First-principles data

1. normal spinel magnesium aluminium oxide, Sr$_\text{Al}$ center: DD-RSH-CAM distance from the Sr atom to its nearest neighbour, O (charge +1) 2.25 Å, displacement of the Sr atom from the lattice site (charge +1) 0.08 Å, distance from the Sr atom to its nearest neighbour, O (charge 0) 2.25 Å, displacement of the Sr atom from the lattice site (charge 0) 0.07 Å, distance from the Sr atom to its nearest neighbour, O (charge -1) 2.29 Å, displacement of the Sr atom from the lattice site (charge -1) 0.01 Å